gaseous PH(CF3), name: hydrido(trifluoromethyl)phosphorus
functional: ωB97X-D3(BJ)
ZPE correction: 0.608 eV
lowest vibrational frequency in the harmonic approximation: 201 1/cm
highest harmonic frequency: 2450 1/cm

gaseous Ni(CO)3(py)⁺, doublet, cation of: tricarbonyl(pyridine)nickel
functional: ωB97X-D3(BJ)
ZPE correction: 3.115 eV

gaseous As(iPr)Cl2⁻, doublet, anion of: dichloro(isopropyl)arsine
functional: ωB97X-D3(BJ)
ZPE correction: 2.609 eV

gaseous SiMe3(NEt2), name: (diethylamino)trimethylsilane
functional: ωB97X-D3(BJ)
ZPE correction: 6.860 eV

gaseous pyridazine⁻, doublet, anion of: pyridazine
functional: ωB97X-D3(BJ)
remark: more diffuse functions might bind the anion more; the ion is at best metastable
ZPE correction: 1.955 eV

gaseous InBrI⁻, singlet, anion of: bromoiodoindium
functional: ωB97X-D3(BJ)
ZPE correction: 0.023 eV

gaseous InMe2F, name: fluorodimethylindium
functional: ωB97X-D3(BJ)
ZPE correction: 1.991 eV

gaseous Si(OH)2(OMe)2⁺, doublet, cation of: dihydroxydimethoxysilane
functional: ωB97X-D3(BJ)
ZPE correction: 3.035 eV

gaseous NbO(OMe)3, name: trimethoxooxoniobium
functional: ωB97X-D3(BJ)
ZPE correction: 3.513 eV

gaseous HiPr-amd, name: N,N'-diisopropylacetamidine
functional: ωB97X-D3(BJ)
ZPE correction: 6.983 eV

gaseous InF3(PMe3)⁺, doublet, in loosely held pieces, cation of: trifluoro(trimethylphosphine)indium
functional: ωB97X-D3(BJ)
ZPE correction: 3.254 eV

gaseous MnI(CO)3⁺, sextet, cation of: tricarbonyliodomanganese
functional: ωB97X-D3(BJ)
ZPE correction: 0.593 eV
lowest vibrational frequency in the harmonic approximation: 28 1/cm
highest harmonic frequency: 2340 1/cm

gaseous ZrClBr2⁻, triplet, anion of: dibromochlorozirconium
functional: ωB97X-D3(BJ)
remark: a ground state's spin is unsure
ZPE correction: 0.057 eV

gaseous Zn(NEt2)⁻, singlet, anion of: (diethylamido)zinc
functional: ωB97X-D3(BJ)
ZPE correction: 3.698 eV

gaseous OsI3⁺, triplet, cation of: osmium triiodide
functional: ωB97X-D3(BJ)
ZPE correction: 0.060 eV

gaseous Sn(SiCl3)Cl3⁺, doublet, cation of: trichloro(trichlorosilyl)tin
functional: ωB97X-D3(BJ)
ZPE correction: 0.276 eV
lowest vibrational frequency in the harmonic approximation: 22 1/cm
highest harmonic frequency: 705 1/cm

gaseous SbH2(NHMe)⁺, doublet, cation of: dihydrido(methylamido)antimony
functional: ωB97X-D3(BJ)
ZPE correction: 1.819 eV

gaseous Cu(acac)2⁺, triplet, cation of: bis(acetylacetonato)copper
functional: ωB97X-D3(BJ)
remark: a ground state's spin is unsure
ZPE correction: 6.142 eV

gaseous (CH2SiH2)3, name: 1,3,5-trisilacyclohexane
functional: ωB97X-D3(BJ)
ZPE correction: 3.675 eV

gaseous SiH2F, name: fluorosilyl radical
functional: ωB97X-D3(BJ)
ZPE correction: 0.481 eV

gaseous SiClBr, name: bromochlorosilylene
functional: ωB97X-D3(BJ)
ZPE correction: 0.070 eV

gaseous PdI⁻, singlet, anion of: palladium monoiodide
functional: ωB97X-D3(BJ)
ZPE correction: 0.011 eV
harmonic wavenumber (ω$_{e}$): 179 1/cm

gaseous AuBr⁻, doublet, anion of: gold monobromide
functional: ωB97X-D3(BJ)
ZPE correction: 0.011 eV
harmonic wavenumber (ω$_{e}$): 172 1/cm

gaseous Ni(OMe)2⁻, doublet, anion of: dimethoxonickel
functional: ωB97X-D3(BJ)
ZPE correction: 2.192 eV

gaseous SeO2Cl2, name: dichlorodioxoselenium
functional: ωB97X-D3(BJ)
ZPE correction: 0.266 eV
lowest vibrational frequency in the harmonic approximation: 169 1/cm
highest harmonic frequency: 1094 1/cm

gaseous Si2F6⁻, doublet, anion of: hexafluorodisilane
functional: ωB97X-D3(BJ)
ZPE correction: 0.470 eV
lowest vibrational frequency in the harmonic approximation: 33 1/cm
highest harmonic frequency: 840 1/cm

gaseous BeF⁺, singlet, cation of: beryllium monofluoride
functional: ωB97X-D3(BJ)
ZPE correction: 0.088 eV
harmonic wavenumber (ω$_{e}$): 1418 1/cm

gaseous MnS2⁺, triplet, rearranged, cation of: manganese disulfide
functional: ωB97X-D3(BJ)
ZPE correction: 0.075 eV

gaseous GeCl3(NEtMe)⁻, doublet, anion of: trichloro(ethylmethylamino)germane
functional: ωB97X-D3(BJ)
ZPE correction: 3.110 eV

gaseous Li(MeCp)⁺, doublet, cation of: (methylcyclopentadienyl)lithium
functional: ωB97X-D3(BJ)
ZPE correction: 3.012 eV

gaseous ZrMe2⁻, doublet, anion of: dimethylzirconium
functional: ωB97X-D3(BJ)
ZPE correction: 1.767 eV

gaseous O2CH⁺, singlet, rearranged, cation of: the neutral radical of the formato ligand
functional: ωB97X-D3(BJ)
ZPE correction: 0.591 eV